Th4Si3S (space group Cmmm), (201) surface by RPBE -> adsorption energy of whole NH3 in RPBE -0.73 eV
Li4Tb3Sn4 (space group Immm), (011) face by RPBE -> adsorption energy of whole NH3 in RPBE -0.79 eV